First-principles data

Q: What does r2SCAN+rVV10 give for the etch step F2(g) → F (on a further Si) + F (on its neighbour Si and a further Ge), with the surface's Si-Ge parted (the first reaction of F2 near the Si-Ge dimer bond of (*Ge)(*GeF)(*Si)SiF) on Si0.5Ge0.5(100) 2×1 with a single F bonded to each dimer atom (starting geometry around one Si atom: bonds of 1.59 Å (Si-F), 2.36 Å (Si-Si), 2.39 and 2.47 Å (Si-Ge), in a cell of 1.22 nm²) (remark: one random arrangement of the alloy)?
A: The F-F distance at the transition state, a bond that the reaction breaks is 1.45 Å and the lower limit of the imaginary vibrational frequency at the transition state is 134 1/cm.